Computed values

MS2 run on B1 indium monophosphide, -1.5% biaxial strain in (001), no Poisson relaxation finished: density of states within about 0.2 eV of the Fermi level = 0.487 states/eV per atom, mean Fermi velocity = 7.104 10⁵ m/s
DFT (PBEsol) run on monoclinic ordered AlZrSe₁.₅S₁.₅ (Pm) finished: density of states within about 0.2 eV of the Fermi level = 0.319 states/eV per atom, shear modulus (Hill average) = 36.34 GPa, Young's modulus (Hill average) = 89.38 GPa, Poisson's ratio (Hill average) = 0.230, longitudinal speed of sound in a polycrystal = 4.726 km/s, transverse speed of sound in a polycrystal = 2.800 km/s